Computed values

Calculations on an O atom (bonded to 2 In, 1 Ga and 1 Zn; 3.83 Å from the defect) at interstitial H (charge -1; as a hydroxyl; nearest metals Zn at 2.3 Å, Ga at 2.3 Å, Ga at 2.5 Å, Ga at 2.6 Å and Zn at 2.9 Å) in amorphous-phase InGaZnO4 with LAK on r2SCAN geometries (remark: such values missed their lab check; a learned potential made the glass; it may ionize in a larger cell; metals trap two of the electrons, and in HSE06 such forms are almost never as stable as charge +1; the sign means little, as η is near 1) yield a quadrupole coupling C_Q of ¹⁷O of 1.87 MHz.
Calculations on an O atom (bonded to 5 In at 2.18 to 2.58 Å) in amorphous In-Zn mixed oxide with a molar In-to-Zn ratio of 5:1 (quenched structure 1, no defects) with HSE06 on r2SCAN geometries (remark: such values missed their lab check; a learned potential made the glass) yield a quadrupole coupling C_Q of ¹⁷O of -1.85 MHz.
With HSE06 on r2SCAN geometries, we obtain for an O atom (bonded to 2 In, 1 Ga and 1 Zn; 3.00 Å from the defect) at interstitial H (charge -1; as a hydroxyl; nearest metals Ga at 2.3 Å, In at 2.4 Å, Zn at 2.7 Å, In at 2.7 Å and Zn at 2.8 Å) in amorphous In-Ga-Zn-O (In:Ga:Zn = 2:1:2) (remark: such values missed their lab check; a learned potential made the glass; it may ionize in a larger cell; metals trap two of the electrons, and in HSE06 such forms are almost never as stable as charge +1) a quadrupole coupling C_Q of ¹⁷O of -1.95 MHz.
With HSE06 on r2SCAN geometries, we obtain for an O atom (bonded to 4 In; 2.84 Å from the defect) at interstitial H (charge -1; as H on metal; nearest metals In at 1.9 Å, In at 2.1 Å, In at 2.9 Å, In at 3.0 Å and Zn at 3.4 Å) in amorphous In-Ga-Zn-O (In:Ga:Zn = 4:1:1) (remark: such values missed their lab check; a learned potential made the glass; usually not the lowest form at this charge) a quadrupole coupling C_Q of ¹⁷O of -1.08 MHz.
Calculations on an O atom (bonded to 2 In and 1 Ga; 3.16 Å from the defect) at an O vacancy (charge +2; the missing O was bonded to 1 In and 2 Ga; nearest metals In at 1.9 Å, Ga at 2.0 Å, Ga at 2.1 Å, In at 3.3 Å and In at 3.4 Å) in amorphous In-Ga mixed oxide with a molar In-to-Ga ratio of 1:2 with HSE06 on r2SCAN geometries (remark: such values missed their lab check; a learned potential made the glass; includes a lasting rearrangement of the glass) yield a quadrupole coupling C_Q of ¹⁷O of 6.01 MHz.
With HSE06 on r2SCAN geometries, we obtain for an O atom (bonded to 3 In and 1 Ga at 1.84 to 2.37 Å) in amorphous In-Ga oxide (In:Ga = 2:1) (defect-free, quenched sample 1) (remark: such values missed their lab check; a learned potential made the glass) a quadrupole coupling C_Q of ¹⁷O of -3.56 MHz.
With HSE06 on r2SCAN geometries, we obtain for an O atom (bonded to 1 In, 1 Ga and 2 Zn; 2.94 Å from the defect) at an O vacancy holding one H (charge +1; as H on metal; the missing O was bonded to 3 In; nearest metals In at 2.0 Å, In at 2.2 Å, In at 2.2 Å, Ga at 3.0 Å and Zn at 3.1 Å) in amorphous In-Ga-Zn-O (In:Ga:Zn = 4:2:3) (remark: such values missed their lab check; a learned potential made the glass) a quadrupole coupling C_Q of ¹⁷O of 3.35 MHz.
With HSE06 on r2SCAN geometries, we obtain for an O atom (bonded to 1 In and 3 Zn; 3.04 Å from the defect) at an O vacancy (charge 0; the missing O was bonded to 4 Zn; nearest metals Zn at 1.7 Å, Zn at 1.9 Å, Zn at 1.9 Å, Zn at 3.0 Å and In at 3.4 Å) in amorphous In-Ga-Zn-O (In:Ga:Zn = 1:1:4) (remark: such values missed their lab check; a learned potential made the glass) a quadrupole coupling C_Q of ¹⁷O of 3.64 MHz.
With HSE06 on r2SCAN geometries, we obtain for an O atom (bonded to 2 In and 1 Ga at 1.82 to 2.18 Å) in amorphous In-Ga-Zn-O (In:Ga:Zn = 3:1:2) (quenched structure 5, no defects) (remark: such values missed their lab check; a learned potential made the glass) a quadrupole coupling C_Q of ¹⁷O of 5.45 MHz.
Calculations on an O atom (neighbours Ga at 1.86 Å (which has 5 O), In at 2.24 Å (5 O), In at 2.26 Å (5 O), In at 2.36 Å (6 O); 2.53 Å from the defect) at an O vacancy holding one H (charge +1; as H on metal; the missing O was bonded to 1 In and 2 Ga; nearest metals Ga at 1.9 Å, In at 2.0 Å, Ga at 2.9 Å, In at 3.1 Å and Zn at 3.3 Å) in amorphous In-Ga-Zn-O (In:Ga:Zn = 1:2:1) with LAK on r2SCAN geometries (remark: such values missed their lab check; a learned potential made the glass; includes a lasting rearrangement of the glass) yield a quadrupole coupling C_Q of ¹⁷O of 1.83 MHz and a field-gradient asymmetry η of 0.55.
With LAK on r2SCAN geometries, we obtain for an O atom (bonded to 2 In and 2 Zn; 3.79 Å from the defect) at interstitial H (charge +1; as a hydroxyl; nearest metals In at 2.5 Å, Zn at 2.5 Å, Zn at 2.5 Å, Ga at 2.9 Å and In at 3.2 Å) in amorphous In-Ga-Zn-O (In:Ga:Zn = 1:1:2) (remark: such values missed their lab check; a learned potential made the glass) a quadrupole coupling C_Q of ¹⁷O of 2.29 MHz.
Calculations on an O atom (bonded to 2 Ga and 1 Zn; 3.16 Å from the defect) at an O vacancy holding two H (charge 0; as two H on metals; the missing O was bonded to 1 In, 1 Ga and 1 Zn; nearest metals Ga at 2.2 Å, Zn at 2.2 Å, In at 2.3 Å, Zn at 3.3 Å and Zn at 3.5 Å) in amorphous In-Ga-Zn oxide (In:Ga:Zn = 1:3:6) with HSE06 on r2SCAN geometries (remark: such values missed their lab check; a learned potential made the glass) yield a quadrupole coupling C_Q of ¹⁷O of 5.08 MHz.
With HSE06 on r2SCAN geometries, we obtain for an O atom (bonded to 3 In and 1 Zn at 1.95 to 2.30 Å) in amorphous In-Ga-Zn oxide (In:Ga:Zn = 5:1:6) (defect-free, quenched sample 1) (remark: such values missed their lab check; a learned potential made the glass) a quadrupole coupling C_Q of ¹⁷O of 3.03 MHz.
Calculations on an O atom (bonded to 4 In at 2.14 to 2.36 Å) in amorphous-phase In2O3 (quenched structure 1, no defects) with DFT (r2SCAN) (remark: such values missed their lab check; a learned potential made the glass) yield a quadrupole coupling C_Q of ¹⁷O of -2.51 MHz and a field-gradient asymmetry η of 0.55.
With r2SCAN with semicore states, we obtain for an O atom (bonded to 2 In and 2 Zn at 1.89 to 2.21 Å) in amorphous In-Zn mixed oxide with a molar In-to-Zn ratio of 1:1 (quenched structure 2, no defects) (remark: such values missed their lab check; a learned potential made the glass) a quadrupole coupling C_Q of ¹⁷O of -2.08 MHz.
With HSE06 on r2SCAN geometries, we obtain for an O atom (bonded to 1 In and 2 Ga; 3.16 Å from the defect) at interstitial H (charge -1; as a hydroxyl; nearest metals In at 2.6 Å, In at 2.7 Å, Ga at 2.8 Å, In at 2.8 Å and In at 3.0 Å) in amorphous In-Ga oxide (In:Ga = 1:1) (remark: such values missed their lab check; a learned potential made the glass; the structure isn't a minimum in HSE06; metals trap two of the electrons, and in HSE06 such forms are almost never as stable as charge +1; includes a lasting rearrangement of the glass) a quadrupole coupling C_Q of ¹⁷O of 4.91 MHz.
With LAK on r2SCAN geometries, we obtain for an O atom (bonded to 3 In and 1 Zn; 2.62 Å from the defect) at an O vacancy holding two H (charge 0; as two H on metals; the missing O was bonded to 3 In and 1 Zn; nearest metals In at 2.0 Å, In at 2.2 Å, In at 2.3 Å, Zn at 3.1 Å and Ga at 3.6 Å) in amorphous In-Ga-Zn-O (In:Ga:Zn = 2:1:1) (remark: such values missed their lab check; a learned potential made the glass) a quadrupole coupling C_Q of ¹⁷O of -2.46 MHz.
Calculations on an O atom (bonded to 3 In at 2.01 to 2.10 Å) in amorphous In-Ga-Zn-O (In:Ga:Zn = 10:1:1) (quenched structure 2, no defects) with r2SCAN with semicore states (remark: such values missed their lab check; a learned potential made the glass) yield a quadrupole coupling C_Q of ¹⁷O of 5.14 MHz.
With DFT (r2SCAN), we obtain for an O atom (bonded to 2 Ga and 1 Zn; 2.85 Å from the defect) at an O vacancy holding one H (charge +1; as H on metal; the missing O was bonded to 3 Ga; nearest metals Ga at 1.7 Å, Ga at 1.8 Å, Ga at 2.2 Å, Ga at 3.5 Å and Ga at 3.5 Å) in amorphous Ga-Zn mixed oxide with a molar Ga-to-Zn ratio of 5:1 (remark: such values missed their lab check; a learned potential made the glass) a quadrupole coupling C_Q of ¹⁷O of 4.98 MHz and a field-gradient asymmetry η of 0.64.
With DFT (r2SCAN), we obtain for an O atom (bonded to 2 In and 1 Ga; 2.94 Å from the defect) at interstitial H (charge +1; as a hydroxyl; nearest metals In at 2.5 Å, In at 2.7 Å, In at 2.7 Å, In at 2.9 Å and In at 3.2 Å) in amorphous In-Ga mixed oxide with a molar In-to-Ga ratio of 3:1 (remark: such values missed their lab check; a learned potential made the glass) a quadrupole coupling C_Q of ¹⁷O of 5.53 MHz and a field-gradient asymmetry η of 0.42.
Calculations on an O atom (bonded to 3 In; 3.61 Å from the defect) at an O vacancy holding two H (charge +2; as one H on metal and a hydroxyl; the missing O was bonded to 4 In; nearest metals In at 2.1 Å, In at 2.2 Å, In at 2.7 Å, In at 3.1 Å and In at 3.5 Å) in amorphous In-Zn mixed oxide with a molar In-to-Zn ratio of 2:1 with LAK on r2SCAN geometries (remark: such values missed their lab check; a learned potential made the glass) yield a quadrupole coupling C_Q of ¹⁷O of 1.91 MHz.
With DFT (r2SCAN), we obtain for an O atom (bonded to 2 In and 2 Zn; 3.45 Å from the defect) at interstitial H (charge -1; as H on metal; nearest metals Zn at 1.7 Å, In at 1.8 Å, Zn at 2.6 Å, Zn at 3.1 Å and Ga at 3.2 Å) in amorphous In-Ga-Zn-O (In:Ga:Zn = 5:1:3) (remark: such values missed their lab check; a learned potential made the glass; usually not the lowest form at this charge) a quadrupole coupling C_Q of ¹⁷O of 3.19 MHz and a field-gradient asymmetry η of 0.36.
Calculations on an O atom (bonded to 2 Ga and 1 Zn; 2.98 Å from the defect) at an O vacancy holding two H (charge 0; as two H on metals; the missing O was bonded to 1 In and 2 Ga; nearest metals Ga at 1.8 Å, In at 2.1 Å, Ga at 2.5 Å, Zn at 3.3 Å and Ga at 3.4 Å) in amorphous In-Ga-Zn-O (In:Ga:Zn = 2:3:1) with HSE06 on r2SCAN geometries (remark: such values missed their lab check; a learned potential made the glass) yield a quadrupole coupling C_Q of ¹⁷O of 5.67 MHz.
Calculations on an O atom (bonded to 2 In and 2 Ga at 1.89 to 2.57 Å) in amorphous In-Ga-Zn-O (In:Ga:Zn = 2:2:1) (quenched structure 2, no defects) with r2SCAN with semicore states (remark: such values missed their lab check; a learned potential made the glass) yield a quadrupole coupling C_Q of ¹⁷O of -3.02 MHz.